{"compound": "amorphous In-Ga-Zn oxide (In:Ga:Zn = 5:1:3)", "system": "O vacancy holding one H (charge 0; as H on metal; the missing O was bonded to 2 In, 1 Ga and 1 Zn; nearest metals In at 2.0 Å, In at 2.0 Å, In at 2.6 Å, In at 3.3 Å and Ga at 3.5 Å)", "method": "LAK on r2SCAN geometries", "remark": "not checked against measurements; a learned potential made the glass; the structure isn't a minimum in HSE06; it may ionize in a larger cell; this form is never the stable one in HSE06", "standard deviation of the full EPR spectrum due to In, Ga and H hyperfine splittings [mT]": 306.9, "overall ESR hyperfine broadening from In, Ga and H nuclei (standard deviation σ, single dominant nucleus excluded) [mT]": 96.1, "spin-density participation ratio normalised to a cell of about 170 atoms": 0.066}
{"compound": "amorphous In-Ga-Zn-O (In:Ga:Zn = 1:1:4)", "system": "O vacancy (charge +1; the missing O was bonded to 1 Ga and 2 Zn; nearest metals Ga at 1.7 Å, Zn at 1.9 Å, Zn at 2.8 Å, Ga at 3.3 Å and Zn at 3.4 Å)", "method": "HSE06 on r2SCAN geometries", "remark": "not checked against measurements; a learned potential made the glass; this form is never the stable one in HSE06", "standard deviation of the full EPR spectrum due to In, Ga and H hyperfine splittings [mT]": 52.3, "overall ESR hyperfine broadening from In, Ga and H nuclei (standard deviation σ, single dominant nucleus excluded) [mT]": 1.2, "spin-density participation ratio normalised to a cell of about 160 atoms": 0.042}
{"compound": "amorphous GaZnO_x (Ga/Zn = 2/1)", "system": "O vacancy holding one H (charge 0; as H on metal; the missing O was bonded to 2 Ga and 1 Zn; nearest metals Zn at 1.8 Å, Ga at 1.8 Å, Ga at 2.4 Å, Ga at 3.0 Å and Ga at 3.3 Å)", "method": "r2SCAN", "remark": "not checked against measurements; a learned potential made the glass; this form is never the stable one in HSE06", "standard deviation of the full EPR spectrum due to In, Ga and H hyperfine splittings [mT]": 67.6, "overall ESR hyperfine broadening from In, Ga and H nuclei (standard deviation σ, single dominant nucleus excluded) [mT]": 3.3, "spin-density participation ratio normalised to a cell of about 170 atoms": 0.041}
{"compound": "melt-quenched amorphous InGaZnO₄ (quench rate 270 K/ps)", "system": "O vacancy (charge +1; the missing O was bonded to 1 In and 3 Zn; nearest metals In at 1.6 Å, Zn at 1.9 Å, Zn at 2.3 Å, Zn at 2.4 Å and Ga at 3.6 Å)", "method": "HSE06 on r2SCAN geometries", "remark": "not checked against measurements; a learned potential made the glass; this form is never the stable one in HSE06", "standard deviation of the full EPR spectrum due to In, Ga and H hyperfine splittings [mT]": 234.6, "overall ESR hyperfine broadening from In, Ga and H nuclei (standard deviation σ, single dominant nucleus excluded) [mT]": 3.4, "spin-density participation ratio normalised to a cell of about 170 atoms": 0.048}
{"compound": "amorphous InGaO_x (In/Ga = 2/1)", "system": "O vacancy (charge +1; the missing O was bonded to 4 In; nearest metals In at 2.1 Å, In at 2.1 Å, In at 2.4 Å, In at 2.4 Å and Ga at 3.8 Å)", "method": "HSE06 on r2SCAN geometries", "remark": "not checked against measurements; a learned potential made the glass; it may ionize in a larger cell", "standard deviation of the full EPR spectrum due to In, Ga and H hyperfine splittings [mT]": 217.5, "overall ESR hyperfine broadening from In, Ga and H nuclei (standard deviation σ, single dominant nucleus excluded) [mT]": 107.5, "spin-density participation ratio normalised to a cell of about 180 atoms": 0.061}
{"compound": "amorphous GaZnO_x (Ga/Zn = 5/1)", "system": "O vacancy (charge +1; the missing O was bonded to 3 Ga; nearest metals Ga at 1.7 Å, Ga at 1.8 Å, Ga at 2.3 Å, Ga at 3.4 Å and Ga at 3.4 Å)", "method": "LAK on r2SCAN geometries", "remark": "not checked against measurements; a learned potential made the glass; this form is never the stable one in HSE06", "standard deviation of the full EPR spectrum due to In, Ga and H hyperfine splittings [mT]": 85.7, "overall ESR hyperfine broadening from In, Ga and H nuclei (standard deviation σ, single dominant nucleus excluded) [mT]": 12.7, "spin-density participation ratio normalised to a cell of about 170 atoms": 0.038}
{"compound": "amorphous InZnO_x (In/Zn = 2/1)", "system": "interstitial H (charge 0; with a neutral H atom or a hole on O)", "method": "LAK on r2SCAN geometries", "remark": "not checked against measurements; a learned potential made the glass; such forms are almost never the stable ones; most sites ionize in HSE06", "standard deviation of the full EPR spectrum due to In, Ga and H hyperfine coupling, averaged over 4 sites [mT]": 20.4, "minimum standard deviation of the full EPR spectrum due to In, Ga and H hyperfine coupling among 4 sites [mT]": 17.3, "rms width of the whole ESR spectrum from In, Ga and H hyperfine splittings (largest of 4 sites) [mT]": 25.9, "site-to-site scatter (1σ, 4 sites) in the standard deviation of the entire EPR pattern arising from In, Ga and H hyperfine interactions [mT]": 3.8}
{"compound": "amorphous In-Ga-Zn-O (In:Ga:Zn = 1:3:6)", "system": "O vacancy (charge +1; the missing O was bonded to 1 In, 2 Ga and 1 Zn; nearest metals Ga at 1.7 Å, Zn at 1.9 Å, In at 2.5 Å, Ga at 2.7 Å and Ga at 3.0 Å)", "method": "HSE06 on r2SCAN geometries", "remark": "not checked against measurements; a learned potential made the glass; it may ionize in a larger cell; this form is never the stable one in HSE06", "standard deviation of the full EPR spectrum due to In, Ga and H hyperfine splittings [mT]": 60.5, "overall ESR hyperfine broadening from In, Ga and H nuclei (standard deviation σ, single dominant nucleus excluded) [mT]": 23.5, "spin-density participation ratio normalised to a cell of about 150 atoms": 0.105}
{"compound": "amorphous Ga2O3", "system": "interstitial H (charge 0; with a neutral H atom or a hole on O)", "method": "HSE06 on r2SCAN geometries", "remark": "not checked against measurements; a learned potential made the glass; such forms are almost never the stable ones; some sites aren't minima in HSE06; some sites ionize in HSE06", "standard deviation of the full EPR spectrum due to In, Ga and H hyperfine coupling, averaged over 7 sites [mT]": 20.6, "minimum standard deviation of the full EPR spectrum due to In, Ga and H hyperfine coupling among 7 sites [mT]": 16.3, "rms width of the whole ESR spectrum from In, Ga and H hyperfine splittings (largest of 7 sites) [mT]": 24.9, "site-to-site scatter (1σ, 7 sites) in the standard deviation of the entire EPR pattern arising from In, Ga and H hyperfine interactions [mT]": 3.7}
{"compound": "amorphous GaZnO_x (Ga/Zn = 1/1)", "system": "O vacancy holding one H (charge 0; as H on metal; the missing O was bonded to 1 Ga and 2 Zn; nearest metals Ga at 1.6 Å, Zn at 1.7 Å, Zn at 2.3 Å, Ga at 3.2 Å and Ga at 3.4 Å)", "method": "r2SCAN", "remark": "not checked against measurements; a learned potential made the glass; this form is never the stable one in HSE06", "standard deviation of the full EPR spectrum due to In, Ga and H hyperfine splittings [mT]": 26.0, "overall ESR hyperfine broadening from In, Ga and H nuclei (standard deviation σ, single dominant nucleus excluded) [mT]": 3.1, "spin-density participation ratio normalised to a cell of about 160 atoms": 0.043}
{"compound": "amorphous In-Ga-Zn-O (In:Ga:Zn = 2:1:1)", "system": "O vacancy (charge +1; the missing O was bonded to 2 In and 2 Zn; nearest metals Zn at 1.9 Å, Zn at 2.0 Å, In at 2.4 Å, In at 2.5 Å and Ga at 3.3 Å)", "method": "LAK on r2SCAN geometries", "remark": "not checked against measurements; a learned potential made the glass; it may ionize in a larger cell; this form is never the stable one in HSE06", "standard deviation of the full EPR spectrum due to In, Ga and H hyperfine splittings [mT]": 49.4, "overall ESR hyperfine broadening from In, Ga and H nuclei (standard deviation σ, single dominant nucleus excluded) [mT]": 29.5, "spin-density participation ratio normalised to a cell of about 170 atoms": 0.086}
{"compound": "amorphous InGaO_x (In/Ga = 1/5)", "system": "O vacancy (charge +1; the missing O was bonded to 3 Ga; nearest metals Ga at 1.2 Å, Ga at 1.8 Å, Ga at 3.3 Å, Ga at 3.6 Å and Ga at 3.6 Å)", "method": "r2SCAN", "remark": "not checked against measurements; a learned potential made the glass; this form is never the stable one in HSE06", "standard deviation of the full EPR spectrum due to In, Ga and H hyperfine splittings [mT]": 82.5, "overall ESR hyperfine broadening from In, Ga and H nuclei (standard deviation σ, single dominant nucleus excluded) [mT]": 50.5, "spin-density participation ratio normalised to a cell of about 180 atoms": 0.043}
{"compound": "amorphous Ga-Zn oxide (Ga:Zn = 1:5)", "system": "O vacancy (charge +1; the missing O was bonded to 1 Ga and 3 Zn; nearest metals Zn at 1.4 Å, Zn at 2.1 Å, Zn at 2.2 Å, Ga at 2.3 Å and Zn at 3.4 Å)", "method": "HSE06 on r2SCAN geometries", "remark": "not checked against measurements; a learned potential made the glass; this form is never the stable one in HSE06", "standard deviation of the full EPR spectrum due to In, Ga and H hyperfine splittings [mT]": 2.7, "overall ESR hyperfine broadening from In, Ga and H nuclei (standard deviation σ, single dominant nucleus excluded) [mT]": 2.2, "spin-density participation ratio normalised to a cell of about 150 atoms": 0.054}
{"compound": "amorphous In-Ga-Zn-O (In:Ga:Zn = 3:2:1)", "system": "interstitial H (charge 0; as H on metal; nearest metals Zn at 1.7 Å, Zn at 2.3 Å, Ga at 2.9 Å, Ga at 3.2 Å and Ga at 3.3 Å)", "method": "r2SCAN", "remark": "not checked against measurements; a learned potential made the glass; the structure isn't a minimum in HSE06; this form is never the stable one in HSE06", "standard deviation of the full EPR spectrum due to In, Ga and H hyperfine splittings [mT]": 15.1, "overall ESR hyperfine broadening from In, Ga and H nuclei (standard deviation σ, single dominant nucleus excluded) [mT]": 4.4, "spin-density participation ratio normalised to a cell of about 170 atoms": 0.037}
{"compound": "amorphous In-Ga-Zn-O (In:Ga:Zn = 1:1:2)", "system": "O vacancy (charge +1; the missing O was bonded to 2 In and 2 Zn; nearest metals In at 2.0 Å, Zn at 2.0 Å, In at 2.5 Å, Zn at 2.6 Å and Zn at 3.5 Å)", "method": "LAK on r2SCAN geometries", "remark": "not checked against measurements; a learned potential made the glass; this form is never the stable one in HSE06", "standard deviation of the full EPR spectrum due to In, Ga and H hyperfine splittings [mT]": 492.6, "overall ESR hyperfine broadening from In, Ga and H nuclei (standard deviation σ, single dominant nucleus excluded) [mT]": 6.3, "spin-density participation ratio normalised to a cell of about 160 atoms": 0.034}
{"compound": "amorphous In-Ga-Zn-O (In:Ga:Zn = 4:1:1)", "system": "O vacancy holding one H (charge 0; as H on metal; the missing O was bonded to 2 In, 1 Ga and 1 Zn; nearest metals Zn at 2.0 Å, In at 2.3 Å, In at 2.3 Å, Ga at 2.3 Å and Ga at 3.3 Å)", "method": "r2SCAN", "remark": "not checked against measurements; a learned potential made the glass; it may ionize in a larger cell; this form is never the stable one in HSE06", "standard deviation of the full EPR spectrum due to In, Ga and H hyperfine splittings [mT]": 114.6, "overall ESR hyperfine broadening from In, Ga and H nuclei (standard deviation σ, single dominant nucleus excluded) [mT]": 47.5, "spin-density participation ratio normalised to a cell of about 170 atoms": 0.071}